Simulation summary

compound, case, method, remark, result
O2_ads → 2 O_ads on Ir(211) (CH2CHCH2 precoverage = 1.8 nm⁻²), 1.09 nm² cell, harmonic transition-state theory on RPBE//rev-vdW-DF2, no saddle was found on the path, "log₁₀ of the forward rate constant kf (s⁻¹) at 200 °C 12.9; log₁₀ of the forward rate constant kf (s⁻¹) at 300 °C 13.0; log₁₀ of the forward rate constant kf (s⁻¹) at 400 °C 13.1; common logarithm of the rate constant of the back reaction in s⁻¹ per site, at 300 °C and unit coverages -7.7"
"Al–F bond cleavage in adsorbed AlF on Rh(100), leaving Al* and F*", -, harmonic transition-state theory on rev-vdW-DF2, this method missed its lab check on barriers, "log₁₀ of the forward rate constant kf (s⁻¹) at 200 °C -9.2; log₁₀ of the forward rate constant kf (s⁻¹) at 300 °C -5.4; log₁₀ of the forward rate constant kf (s⁻¹) at 400 °C -2.7; common logarithm of the rate constant of the back reaction in s⁻¹ per site, at 300 °C and unit coverages 9.4; log₁₀ of the surface reaction probability per collision from the gas phase at 300 °C 0.0"
the reaction H2O2* → 2 OH* on Mo(110) precovered with 4.5 N(CH3)2 per nm², 1.12 nm² cell, harmonic transition-state theory on RPBE//rev-vdW-DF2, "the layer rearranges into a higher form than its reference, and a lower one may exist; only an estimate, as no saddle converged; the reactant is unbound in this method, so this means little", log₁₀ of the forward rate constant kf (s⁻¹) at 200 °C 12.1; log₁₀ of the forward rate constant kf (s⁻¹) at 300 °C 12.2; log₁₀ of the forward rate constant kf (s⁻¹) at 400 °C 12.3